DFT results

Crystal & Space group & Functional & Remark & Directional harmonic mean hole mass ⟨1/mh*⟩⁻¹ [mₑ] \\
\hline
ordered Hf₀.₅Ti₀.₅O₂ & #119 & DFT-r2SCAN & doubtful & 2.525 \\
SiSSe & P3m1 & r²SCAN+D3(BJ) & - & 0.542 \\